DFT results

Crystal; System; Theory; Remark; Isotropic hyperfine coupling constant a_iso for ¹¹⁵In [MHz]; Axial component of the ¹¹⁵In hyperfine tensor, (A∥ − a_iso)/2 [MHz]
c-indium oxide; pair made of a F-for-O substitution and an In vacancy defect, charge -1, spin 1/2, on the In site with 6 O at a mean 2.19 Å, about C1 symmetry, nucleus: In with 6 O at 2.11 to 2.27 Å, 2.27 Å from the atom with the most spin; DD-PBE0 on HSE06 geometries; "this charge is never the stable one; the isotropic part lacks core polarization"; -59.8; -2.37